DFT results

We ran r2SCAN with HSE06's shift on amorphous La81Ti19 oxide (remark: a learned potential made the glass) and found that its theoretical Tauc gap is 4.681 eV and its RI at 633 nm is 2.095.

When amorphous As29Ge22Sb10Te39 is calculated with r2SCAN with HSE06's shift (remark: a learned potential made the glass; this method failed a lab check: Tauc gap, between like materials), the theoretical Tauc gap is 0.551 eV.

We ran r2SCAN with HSE06's shift on a-Ge-Se-Te (27 at.% Se and 23 at.% Te, balance Ge) (remark: a learned potential made the glass; this method failed a lab check: Tauc gap, between like materials) and found that its theoretical Tauc gap is 0.594 eV.

We ran r2SCAN with HSE06's shift on a-Te-Ge-Sb-S (26 at.% Ge, 13 at.% Sb and 6 at.% S, balance Te) (remark: a learned potential made the glass; this method failed a lab check: Tauc gap, between like materials) and found that its theoretical Tauc gap is 0.592 eV.

We ran r2SCAN with HSE06's shift on a-SiCaON (24 at.% Si, 18.1 at.% Ca, 41.7 at.% O and 16.2 at.% N) (remark: a learned potential made the glass) and found that its theoretical Tauc gap is 5.094 eV and its RI at 633 nm is 1.758.

We ran r2SCAN with HSE06's shift on amorphous hafnium aluminum titanium tantalum oxide (Al/(Hf+Al+Ti+Ta) = 0.29, Ti/(Hf+Al+Ti+Ta) = 0.26, Ta/(Hf+Al+Ti+Ta) = 0.14) (remark: a learned potential made the glass) and found that its theoretical Tauc gap is 4.364 eV and its RI at 633 nm is 2.089.

We ran r2SCAN with HSE06's shift on a-HfZrON (21.4 at.% Hf, 14.8 at.% Zr, 46.6 at.% O and 17.2 at.% N) (remark: a learned potential made the glass) and found that its theoretical Tauc gap is 3.645 eV and its RI at 633 nm is 2.347.

When a-SiMgON (29.7 at.% Si, 11.5 at.% Mg, 34.7 at.% O and 24.1 at.% N) is calculated with r2SCAN with HSE06's shift (remark: a learned potential made the glass), the theoretical Tauc gap is 5.340 eV and the RI at 633 nm is 1.750.

When amorphous silicon aluminum germanium oxide (Al/(Si+Al+Ge) = 0.23, Ge/(Si+Al+Ge) = 0.05) is calculated with r2SCAN with HSE06's shift (remark: a learned potential made the glass), the theoretical Tauc gap is 6.088 eV and the RI at 633 nm is 1.506.

When a-SiZrBON (28.6 at.% Si, 7.4 at.% Zr, 4.9 at.% B, 18.9 at.% O and 40.2 at.% N) is calculated with r2SCAN with HSE06's shift (remark: a learned potential made the glass), the theoretical Tauc gap is 3.298 eV and the RI at 633 nm is 2.022.

When amorphous tantalum titanium oxide (Ta<sub>0.91</sub>Ti<sub>0.09</sub>O<sub>2.455</sub>) is calculated with r2SCAN with HSE06's shift (remark: a learned potential made the glass), the theoretical Tauc gap is 4.506 eV and the RI at 633 nm is 2.144.

We ran r2SCAN with HSE06's shift on a-Hf-Ti-O (cation ratio Hf:Ti = 55:45) (remark: a learned potential made the glass) and found that its theoretical Tauc gap is 4.239 eV and its RI at 633 nm is 2.229.

When a-HfAlSrON (22.2 at.% Hf, 14.3 at.% Al, 5.5 at.% Sr, 31.3 at.% O and 26.7 at.% N) is calculated with r2SCAN with HSE06's shift (remark: a learned potential made the glass), the theoretical Tauc gap is 3.530 eV and the RI at 633 nm is 2.177.

When amorphous tantalum tungsten titanium tellurium oxide (Te/(Ta+W+Ti+Te) = 0.22, W/(Ta+W+Ti+Te) = 0.2, Ti/(Ta+W+Ti+Te) = 0.11) is calculated with r2SCAN with HSE06's shift (remark: a learned potential made the glass), the theoretical Tauc gap is 4.056 eV and the RI at 633 nm is 2.097.

We ran r2SCAN with HSE06's shift on amorphous Sb30Si15Se55 (remark: a learned potential made the glass; this method failed a lab check: Tauc gap, between like materials) and found that its theoretical Tauc gap is 1.343 eV.

When amorphous lanthanum silicon oxide (Si/(La+Si) = 0.27) is calculated with r2SCAN with HSE06's shift (remark: a learned potential made the glass), the theoretical Tauc gap is 5.526 eV and the RI at 633 nm is 1.942.